Calculated properties

Formula	Symmetry	System	measured	Method	Remark	Result
In$_3$BN$_4$	P3m1, trigonal	-	-	GW (G0W0@PBE)	-	computed smallest direct gap 0.704 eV
GeSi5N8	Pm	+1.5% biaxial strain in the (001) plane	-	MACE-MPA-0+D3(BJ) (machine-learned potential)	-	volume 10.9 Å³ per atom
Zn5S3Se2	R3m	+2.4% uniaxial strain along [1-100]	-	LDA	-	mean lateral strain ε$_{lat}$ -0.703 %
θ-CuGa$_2$	P4/mmm, tetragonal	ε$_{biax}$ = +3% in the (001) plane	-	r2SCAN	without LO-TO splitting	ω$_{max}$(Γ) 237 1/cm
LaIn3	Pm-3m	-	Debye temperature 170 K (AuCu3 type, calorimetric, fit to heat capacity over 7-300 K)	PBEsol	-	ν (Hill average) 0.264; aggregate compressional wave velocity V$_P$ 3.646 km s⁻¹; S-wave velocity of the polycrystalline material 2.066 km s⁻¹; elastic Debye temperature θ$_D$ 230.7 K
Ag$_3$LiS$_2$	Ibam, orthorhombic	under uniaxial strain of -0.75% in the [100] direction	-	CHGNet 0.3.0 (machine-learned potential)	-	E(ε) − E(0) 0.019 meV per atom; uniaxial stress σ (positive in tension) -0.030 GPa
TiSn3Se8	C2/m	+2% biaxial strain in the (100) plane	-	LDA	-	electronic DOS in a window of about ±0.4 eV centered on the Fermi energy 0.276 states/eV per atom
ReCrO$_3$F$_2$	P2$_1$/m, monoclinic	-	-	PBE+U	-	a-axis length 3.778 Å; b lattice parameter 9.981 Å; cell length c 5.390 Å; β angle of the conventional unit cell 106.6 degrees
Sn5Si3	P-43m	-	-	PBE	-	frequency of the lowest Γ-point optical mode (negative values denote imaginary frequencies) 51.39 1/cm
Fe$_2$PtNi	Cmmm, orthorhombic	-	-	PET-OMat-S (machine-learned potential)	-	formation energy -0.14 eV/atom
Ge$_4$STe$_3$	Pm, monoclinic	ε$_{biax}$ = +2.25% in the (001) plane	-	rev-vdW-DF2	-	volume 27.6 Å³ per atom
In$_2$PSb	P$\bar{4}$m2, tetragonal	shear strain of +3.6% between the [100] and [001] directions	-	PBE0	-	computed smallest direct gap 0.883 eV
InGaAsSb	R3m, rhombohedral	-	-	LDA	-	electronic DOS in a window of about ±0.2 eV centered on the Fermi energy 0.115 states/eV per atom
MoTe$_2$	-	two-dimensional structure	-	Stillinger-Weber (force field)	without LO-TO splitting	ω$_{max}$(Γ) 331 1/cm
Pt$_6$GaBi	P4/mmm, tetragonal	-	-	LDA	doubtful: it includes the strain energy of another functional's geometry	formation energy -0.19 eV/atom
Hf3GeO8	Cmmm	at 12 GPa	-	LAK	-	computed smallest direct gap 2.233 eV